crystal & space group & method & shear modulus [GPa] & Young's modulus [GPa] & experiment \\
\hline
orthorhombic LaInO$_{3}$ & Pnma & r2SCAN+rVV10 & 64 & 170 & - \\
AlTiN$_{2}$ & P4/mmm & r2SCAN meta-GGA & 203 & 490 & Ti0.5Al0.5N (alloy): Young's modulus = 450 GPa (film, approximate, sputtered coating, residual stress -1.5 GPa) \\